Calculated properties

CaF2-type nickel disilicide, Bi_{Ni}, on 1 of 16 sublattice sites / r²SCAN (remark: doubtful) / energy of substitution 6.94 eV
W₂TiMoTe₈ (space group No. 25), In_{Ti}, on 1 of 4 sublattice sites / r²SCAN+rVV10 / energy of substitution 3.16 eV
LiNbO3-type zinc metatitanate, Ca_{Ti}, on 1 of 8 sublattice sites / r²SCAN / energy of substitution 5.99 eV
Cu2Sb-type manganese aluminum germanide (space group No. 129), Sb_{Al}, on 1 of 8 sublattice sites / r²SCAN / energy of substitution 1.67 eV